{"compound": "CaNbO3", "space_group": "Pnma", "system": "(120) surface", "method": "DFT (r2SCAN)", "surface energy γ [J m⁻²]": 1.46}
{"compound": "(10-14)-oriented La2 N1 P1 surface", "space_group": "R-3m, #166", "method": "DFT (r2SCAN)", "surface energy γ [J m⁻²]": 0.55}
{"compound": "(10-11)-oriented Pd1 Sn1 Te1 surface", "space_group": "R3, #146", "method": "DFT (r2SCAN)", "surface energy γ [J m⁻²]": 0.57}
{"compound": "(101)-oriented Co1 Fe1 P1 surface", "space_group": "Pnma, #62", "method": "DFT (r2SCAN)", "surface energy γ [J m⁻²]": 1.87}